Q: What does PET-MAD-S 1.6+D3(BJ) (machine-learned potential) give for a sheet of BiNbS2Se2 (+1.5% biaxial strain in its plane)?
A: The strain-induced change in total energy is 3.948 meV per atom and the average in-plane stress (tensile positive) is 0.962 N/m.

Q: What does PBE0 give for WS2 in P63/mmc (-3% biaxial strain in the (0001) plane, other dimensions held)?
A: The computed E$_{gap}$ is 2.09 eV.
Measurements on unstrained WS2 (P63/mmc) find a band gap of 1.35 eV (indirect, bulk).

Task: estimate the r2SCAN+rVV10 result for ScAsSe$_2$Te in R3m, #160.
Answer: computed E$_{gap}$ 0.71 eV

Task: estimate the PBEsol result for VTaO$_5$ in P2$_1$/m, #11 (-1% [100] uniaxial strain) (remark: doubtful).
Answer: effective mass of electrons 4.67 m0

Q: What does GFN1-xTB (tight binding) give for Ga$_3$P$_2$As in C222, #21?
A: The E − E(I$\bar{4}$m2 ordering) is -3.612 meV per atom.

Task: estimate the r2SCAN+rVV10 result for tetragonal PbSiS4 in P-4m2, no. 115.
Answer: effective mass of electrons 0.23 m0

Q: What does PW91 give for TiTaN$_2$ in Imm2, #44 (remark: without LO-TO splitting)?
A: The highest phonon wavenumber at q = 0 (without LO–TO splitting) is 592 cm^-1.

Task: estimate the WC result for Al$_2$PAs in P3m1, #156.
Answer: computed E$_{gap}$ 1.62 eV